First-principles data

| Formula | Space group | Method | Result |
|---|---|---|---|
| Ba2V2OSe2F2 | I4/mmm, No. 139 | r2SCAN meta-GGA | ab-plane hole mass 1.6 m_0 |
| Ca2Fe2Co3C4 | Fmmm, No. 69 | r2SCAN meta-GGA | perceptual lightness L* 76; color coordinate a* 2; b* value 2; chroma (C*ab) 3 |
| C28H22CuN8O6 | P-1, No. 2 | r²SCAN+rVV10 | N 2p orbital occupancy per atom 3.6; centroid of the occupied N 2p PDOS (E_VBM = 0) -4.68 eV; H 1s orbital occupancy per atom 0.6; centroid of the occupied H 1s PDOS (E_VBM = 0) -6.36 eV |
| Sc6NiSn2 | P-62m, No. 189 | r2SCAN meta-GGA | Sc 3d orbital occupancy per atom 1.9; centroid of the occupied Sc 3d PDOS (EF = 0) -1.44 eV; Ni 3d orbital occupancy per atom 8.8; centroid of the occupied Ni 3d PDOS (EF = 0) -2.22 eV; Sn 5s orbital occupancy per atom 1.4; centroid of the occupied Sn 5s PDOS (EF = 0) -7.83 eV |
| ZnFe2V3O11 | P-1, No. 2 | r²SCAN+U | calculated electronic band gap 0.70 eV |
| BaNi2As4 | Immm, No. 71 | r2SCAN meta-GGA | Ni quadrupolar coupling constant CQ (absolute value) 12.6 MHz; frequency of the uppermost Ni NQR line 7.14 MHz |
| BaSrYWO6 | P-1 | r²SCAN+U | formation energy per atom -3.14 eV atom⁻¹ |
| AmNbO4 | P2/c | r2SCAN meta-GGA | O 2p orbital occupancy per atom 4.8; centroid of the occupied O 2p PDOS (E_VBM = 0) -4.09 eV |
| Mg2Pd2Zn15 | R-3m, No. 166 | r2SCAN meta-GGA | unscreened plasma energy of the conduction electrons 4.64 eV; lowest plasmon frequency 12.13 eV; plasmonic quality factor −ε1/ε2 at 633 nm 0.82; solar absorptance of an opaque sample 24 %; luminous transmittance of a 10 nm thick film 15 %; spectral width of the indefinite-permittivity range 0.00 eV |
| Sc2WSi2 | P4/mbm, No. 127 | r2SCAN meta-GGA | real permittivity ε′ at 633 nm 8.0; optical dielectric constant (imaginary part, 633 nm) 17 |
| B2 uranium monobismuthide | - | r²SCAN+rVV10 | first-neighbor distance r(U–Bi) 3.31 Å |
| ScCoPdSn | F-43m, No. 216 | r2SCAN meta-GGA | reflectivity (450 nm) 44 %; reflectivity (550 nm) 50 %; reflectivity (633 nm) 42 %; reflectivity (650 nm) 42 % |
| BaSrAgAu | F-43m, No. 216 | r2SCAN meta-GGA | volume-normalised absorption cross-section of a small spherical particle in water over 400–700 nm 27 μm²/μm³; volume-normalised absorption cross-section of a small spherical particle in water over 700–1350 nm 15 μm²/μm³ |
| Fr2KMoF6 | Fm-3m, No. 225 | HSE06 hybrid DFT | maximum magnitude of the atomic-sphere moment μ(Mo) 1.75 μ_B |
| NaVMo2O8 | C2/m, No. 12 | r²SCAN+U | electron effective mass m* 5.30 m_0 |
| ZrCo5B2 | Immm, No. 71 | r2SCAN meta-GGA | slope of ln(magnetic moment) vs. ln(volume) 1.84; inverse volume compressibility 210 GPa |